Computed values

With ωB97M-V//ωB97X-D3(BJ), we obtain for the gas-phase proton-transfer reaction RhH2F4 + H2 → RhH3F3 + HF (remark: this method missed its lab check on transition metals' reaction enthalpies; a species has a lower, rearranged form; a species is a high-lying quartet, not what would really form) a heat of reaction ΔH at 298 K of -157.7 kJ/mol, a reaction Gibbs energy Δ_rG at 100 °C and 1 bar of -168.3 kJ/mol, a reaction Gibbs energy Δ_rG at 200 °C and 1 bar of -170.6 kJ/mol, a reaction Gibbs energy Δ_rG at 300 °C and 1 bar of -172.7 kJ/mol and a reaction Gibbs energy Δ_rG at 400 °C and 1 bar of -174.5 kJ/mol.
With PW6B95-D3(BJ)//ωB97X-D3(BJ), we obtain for gas-phase ligand exchange between Al(CH3)2Cl and SnCl4 to form Al(CH3)Cl2 and Sn(CH3)Cl3 (remark: not checked against measurements) a heat of reaction ΔH at 298 K of -87.1 kJ/mol.
Calculations on the gas-phase ligand exchange Al(CH3CH(CH3)O)(CH3)2 + Ga(CH3)3 → Al(CH3)3 + Ga(CH3CH(CH3)O)(CH3)2 with CCSD(T)//ωB97X-D3(BJ) (remark: not checked against measurements) yield a heat of reaction ΔH at 298 K of 56.6 kJ/mol.
With r²SCAN-D4//ωB97X-D3(BJ), we obtain for the oxidative addition reaction NiCl2 + GeH4 → NiH(GeH3)Cl2 in the gas phase (remark: the same calculation in ωB97M-V missed its lab check on transition metals' reaction enthalpies; spin-contaminated; a species has a lower, rearranged form) a heat of reaction ΔH at 298 K of 105.4 kJ/mol.
Calculations on the gas-phase proton-transfer reaction Ga(C2H5)3 + CH3SH → Ga(C2H5)2(CH3S) + C2H6 with CCSD(T)//ωB97X-D3(BJ) yield a heat of reaction ΔH at 298 K of -115.4 kJ/mol.
Calculations on the gas-phase proton-transfer reaction BCl(NH2)2 + NH3 → B(NH2)3 + HCl with CCSD(T)//ωB97X-D3(BJ) yield a heat of reaction ΔH at 298 K of 15.7 kJ/mol.
Calculations on the insertion reaction WOCl4 + SiHCl → WO(SiHCl2)Cl3 in the gas phase with PW6B95-D3(BJ)//ωB97X-D3(BJ) (remark: the same calculation in ωB97M-V missed its lab check on transition metals' reaction enthalpies) yield a heat of reaction ΔH at 298 K of -219.6 kJ/mol.
With PBE0-D3(BJ)//ωB97X-D3(BJ), we obtain for the gas-phase protolysis TaCp(CO)4 + HCl → TaCl(CO)4 + CpH (remark: the same calculation in ωB97M-V missed its lab check on transition metals' reaction enthalpies) a heat of reaction ΔH at 298 K of 90.4 kJ/mol.
With PW6B95-D3(BJ)//ωB97X-D3(BJ), we obtain for gas-phase ligand exchange between TiHCl3 and BH3 to form TiH2Cl2 and BH2Cl (remark: not checked against measurements) a heat of reaction ΔH at 298 K of 96.0 kJ/mol.
Calculations on gas-phase ligand exchange between WO2(C2H5)Cl and Zn(C2H5)2 to form WO2(C2H5)2 and Zn(C2H5)Cl with PW6B95-D3(BJ)//ωB97X-D3(BJ) (remark: not checked against measurements) yield a heat of reaction ΔH at 298 K of -27.8 kJ/mol.
With PW6B95-D3(BJ)//ωB97X-D3(BJ), we obtain for gas-phase ligand exchange between MoO2(CH3)Cl and Al(CH3)3 to form MoO2(CH3)2 and Al(CH3)2Cl (remark: not checked against measurements) a heat of reaction ΔH at 298 K of -30.9 kJ/mol.
With PW6B95-D3(BJ)//ωB97X-D3(BJ), we obtain for the homogeneous gas reaction In(CH3)3 + Br → In(CH2)(CH3)2 + HBr (abstraction by Br) a heat of reaction ΔH at 298 K of 56.1 kJ/mol.
With r²SCAN-D4//ωB97X-D3(BJ), we obtain for the gas-phase abstraction Rh(EtCp)(CO)2 + CH3 → Rh(cyclo[C(CH2CH2)CHCHCHCH])(CO)2 + CH4 (remark: the same calculation in ωB97M-V missed its lab check on transition metals' reaction enthalpies) a heat of reaction ΔH at 298 K of -17.4 kJ/mol.
Calculations on the gas-phase reaction MoH2Cp2 + cyclo[NHSiH2NHSiH2] → MoH(NHSiH2NHSiH3)Cp2 (second reactant: a molecular model of a silazane ring of two Si; surface modeled: silicon nitride) with ωB97M-V//ωB97X-D3(BJ) (remark: not checked against measurements; a structure keeps a stray imaginary mode) yield a heat of reaction ΔH at 298 K of 0.6 kJ/mol, a reaction Gibbs energy Δ_rG at 100 °C and 1 bar of 58.5 kJ/mol, a reaction Gibbs energy Δ_rG at 200 °C and 1 bar of 75.0 kJ/mol, a reaction Gibbs energy Δ_rG at 300 °C and 1 bar of 91.6 kJ/mol and a reaction Gibbs energy Δ_rG at 400 °C and 1 bar of 108.1 kJ/mol.
Calculations on gas-phase ligand exchange between GeH2Cl2 and SiH4 to form GeH3Cl and SiH3Cl with PBE0-D3(BJ)//ωB97X-D3(BJ) (remark: not checked against measurements) yield a heat of reaction ΔH at 298 K of -16.2 kJ/mol.
With PBE0-D3(BJ)//ωB97X-D3(BJ), we obtain for gas-phase ligand exchange between SiHBr3 and BH3 to form SiH2Br2 and BH2Br (remark: not checked against measurements) a heat of reaction ΔH at 298 K of -5.8 kJ/mol.
With ωB97M-V//ωB97X-D3(BJ), we obtain for the gas-phase proton-transfer reaction Ti(OH)3F + H2O → Ti(OH)4 + HF (remark: this method missed its lab check on transition metals' reaction enthalpies) a heat of reaction ΔH at 298 K of 52.5 kJ/mol, a reaction Gibbs energy Δ_rG at 100 °C and 1 bar of 55.0 kJ/mol, a reaction Gibbs energy Δ_rG at 200 °C and 1 bar of 55.5 kJ/mol, a reaction Gibbs energy Δ_rG at 300 °C and 1 bar of 55.7 kJ/mol and a reaction Gibbs energy Δ_rG at 400 °C and 1 bar of 55.8 kJ/mol.
Calculations on the bimolecular gas-phase addition step HF + WOCl4 → W(OH)Cl4F with PW6B95-D3(BJ)//ωB97X-D3(BJ) (remark: not checked against measurements) yield a heat of reaction ΔH at 298 K of -4.3 kJ/mol.
With PBE0-D3(BJ)//ωB97X-D3(BJ), we obtain for the gas-phase ligand exchange BBr2CH2CH3 + Zn(C2H5)2 → BBr(CH2CH3)2 + Zn(C2H5)Br (remark: not checked against measurements) a heat of reaction ΔH at 298 K of -120.4 kJ/mol.
With CCSD(T)//ωB97X-D3(BJ), we obtain for the vapor-phase exchange reaction of Ta(CH3)3Cl2 with SiH3N(CH3)2 yielding Ta(N(CH3)2)(CH3)2Cl2 and SiH3CH3 (remark: not checked against measurements) a heat of reaction ΔH at 298 K of -82.9 kJ/mol.
Calculations on the gas-phase oxidative addition RhCp + SiHCl3 → RhH(SiCl3)Cp with ωB97M-V//ωB97X-D3(BJ) (remark: this method missed its lab check on transition metals' reaction enthalpies; an atom bridges the metal and another atom in the product) yield a heat of reaction ΔH at 298 K of -203.4 kJ/mol, a reaction Gibbs energy Δ_rG at 100 °C and 1 bar of -139.1 kJ/mol, a reaction Gibbs energy Δ_rG at 200 °C and 1 bar of -121.0 kJ/mol, a reaction Gibbs energy Δ_rG at 300 °C and 1 bar of -103.0 kJ/mol and a reaction Gibbs energy Δ_rG at 400 °C and 1 bar of -85.0 kJ/mol.
Calculations on the insertion reaction NiCl2 + SiHCl → Ni(SiHCl2)Cl in the gas phase with CCSD(T)//ωB97X-D3(BJ) (remark: the same calculation in ωB97M-V missed its lab check on transition metals' reaction enthalpies; a large T1 diagnostic; an atom bridges the metal and another atom in the product) yield a heat of reaction ΔH at 298 K of -220.1 kJ/mol.
With CCSD(T)//ωB97X-D3(BJ), we obtain for the gas-phase oxygen transfer RhH(CO)3 + N2O → RhH(O)(CO)3 + N2 (remark: the same calculation in ωB97M-V missed its lab check on transition metals' reaction enthalpies; a species has a lower, rearranged form) a heat of reaction ΔH at 298 K of -35.5 kJ/mol.
With r²SCAN-D4//ωB97X-D3(BJ), we obtain for the oxo-transfer reaction Mo(CH2CHCHCH2)2 + N2O → MoO(CH2CHCHCH2)2 + N2 in the gas phase (remark: the same calculation in ωB97M-V missed its lab check on transition metals' reaction enthalpies) a heat of reaction ΔH at 298 K of -389.0 kJ/mol.